orthorhombic ScOsSi [Pnma] | r²SCAN | cell volume per atom: 16.1 Å^3/atom
tetragonal BaNdV₂O₆ [P4/mmm] | PBE | cell volume per atom: 12.0 Å^3/atom
hexagonal CsMo₃Se₃ [P6₃/m] | PBE | cell volume per atom: 27.1 Å^3/atom
SrLaAlO4 [I4mm] | r2SCAN+U | cell volume per atom: 12.7 Å^3/atom